compound & system & method & remark & Hf 4f7/2 binding energy shift relative to the substrate peak [eV] \\
\hline
clean m-HfO$_2$($\bar{1}$11) & Hf atom (in C9H17HfN2; bonded to 2 N and 5 C, and to 3 O of the surface) of the adsorbed product of the step HfCp(NMe2)3 → Hf(C5H5)(NMe2)2* + NMe2*, surface coverage 0.76 nm⁻² & PBEsol ΔSCF on r2SCAN+rVV10 geometries & its lab check passed, but had no case like this; the product may have lower forms; less sure for a transition metal in a compound & 0.12 \\